* ferroelectric orthorhombic HfO2, Y substituting for Hf, charge 0, spin 1/2, about C1 symmetry, nucleus: O with 3 Hf at 2.13 to 2.25 Å and 1 O at 2.34 Å, with the most spin: r2SCAN on HSE06 geometries (remark: a lower, rearranged state exists; the defect's images may have set the spin's place; the electron may be partly the host's own; in a test radical the isotropic part was over 25% off the all-electron value) isotropic ¹⁷O hyperfine coupling a -76.2 MHz, axial ¹⁷O hyperfine coupling b (A∥ = a + 2b) -81.6 MHz